Computed values

| formula | system | method | remark | result |
|---|---|---|---|---|
| O vacancy near the interface of SiO<sub>2</sub> on the polar faces of GaN | 1.4 Å deep in a-SiO<sub>2</sub> on N-face GaN (000-1), interface 2, 2 Si neighbours | HISS | one site in one model; one charge is only metastable; includes a wider rearrangement of the stack; not converged with the cell's size; the same calculation in HSE06 missed its lab check | (+2/+1) charge transition level above the VBM of GaN 4.09 eV |
| a Si dangling bond (backed by three N) near the interface of Si3N4 on the polar faces of GaN | 5.1 Å into the amorphous Si3N4 from interface 2, the N face, (000-1), of GaN against Si3N4 | TASK | one site in one model; the same calculation in HSE06 missed its lab check | (+1/0) charge transition level above the VBM of GaN 1.19 eV |
| single nitrogen vacancy near the interface of fully strained Al<sub>0.25</sub>Ga<sub>0.75</sub>N on (0001)-oriented GaN | 1.6 Å into the Al0.25Ga0.75N from interface 2, the N face, (000-1), of GaN against Al0.25Ga0.75N, at a site bonded to 1 Al + 3 Ga | HISS | one site in one model; the same calculation in HSE06 missed its lab check | (+3/+1) charge transition level above the VBM of GaN 0.86 eV; (+1/0) charge transition level above the VBM of GaN 3.61 eV; (0/-1) charge transition level above the VBM of GaN 3.78 eV |
| near-interface H_i at the GaN(0001)/Al<sub>2</sub>O<sub>3</sub> interface | GaN side of interface 2, 3.5 Å in, N face (000-1) against Al<sub>2</sub>O<sub>3</sub>, bonds to 1 N when q = +1, to 3 Ga when q = -1 | HISS | one site in one model; one charge is only metastable; the H stays a proton, with its electrons on the stack's own atoms; its depth differs with its charge; the same calculation in HSE06 missed its lab check | (+1/0) charge transition level above the VBM of GaN 4.74 eV |